aqueous-phase Si–H bond scission by H2O with H₃PO₄ assistance in the Si model cluster Si(SiH₃)₂(OH)-H, 3 further explicit waters, etchant at 1 mol/L, associative path
functional: PBE0-D3(BJ)/SMD//B3LYP-D4
remark: this method missed its lab check
Gibbs energy of the reactant complex relative to the separated reactants (25 °C): 10.6 kJ/mol
Gibbs energy of the first transition state relative to the separated reactants (Si-O forms and 2 H transfers, 25 °C): 92.8 kJ/mol
Gibbs energy of the first intermediate relative to the separated reactants (adduct, 25 °C): 84.0 kJ/mol
Gibbs energy of the second intermediate relative to the separated reactants (adduct, 25 °C): 96.3 kJ/mol
Gibbs energy of the third transition state relative to the separated reactants (Si-H breaks and H transfer, 25 °C): 93.0 kJ/mol
Gibbs energy of the product complex relative to the separated reactants (25 °C): -47.7 kJ/mol

reaction SiH* → H* + Si* on Si-terminated Mo3Si(110) precovered with 14.8 Si per nm², 1.35 nm² cell
functional: rev-vdW-DF2
remark: this method missed its lab check on clean surfaces' barriers; the surface itself rearranges; the layer has a lower arrangement that the search missed
reverse activation barrier from the separately adsorbed products: 0.77 eV

CH₂OH adsorbed on Ru(0001) precovered with 3.1 Me-amd per nm², 1.59 nm² cell, Me-amd: N,N'-dimethylacetamidinate
functional: r2SCAN+rVV10//rev-vdW-DF2
remark: the same calculation in rev-vdW-DF2 missed its lab check on clean surfaces
formation energy (against CH4(g), H2O(g) and H2(g)): 1.13 eV

monolayer H-MoTe₂ on a monolayer of polar Ga₂Te₃ isostructural with α-In₂Se₃, 2×2 on √3×√3 cells, rotated by 30°, the polar layer strained to fit, the polar layer's dipole towards H-MoTe2, which lies on its fourfold side
functional: HSE06 on r2SCAN+rVV10 geometries
remark: not checked against measurements
theoretical band gap: 0.71 eV

single Ti adatom on monolayer h-BN under 1.5% of biaxial tension
functional: rev-vdW-DF2
remark: the same calculation in r2SCAN+rVV10 missed its lab check on barriers; a closer site of lower spin may have been missed
hopping diffusion barrier in the easiest direction: 0.209 eV

a single Ni adatom on Co(0001) under 1.5% of biaxial compression
functional: RPBE
distance to the nearest Co atom (at its lowest site): 2.31 Å
height above the clean surface's outermost atom (at its lowest site): 1.81 Å
Bader charge (at its lowest site): -0.02 e
magnitude of its Hirshfeld spin moment (at its lowest site): 0.93 μB
energy in the hcp hollow less that in the fcc hollow: -0.107 eV

AlN in the flat-layer P6_3/mmc-type hexagonal structure (planarity imposed), with Li on 16.7% and P on 16.7% of cation sites, stress-free, one quasi-random Al32Li8P8N48 cell
functional: PBEsol
remark: not checked against measurements
energy relative to the wurtzite phase: 168.1 meV per formula unit

β-Si₃N₄(0001) with 6.0 OH/nm² and 6.0 NH/nm², band of the O-H stretch of OH bonded to Si (one mode per cell) at the reacting site after the step O-H* + HfCl4 → O-HfCl3* + HCl, 1.5 nm² cell
functional: PBEsol
remark: the product may have lower forms
mean length of the stretching bonds: 0.973 Å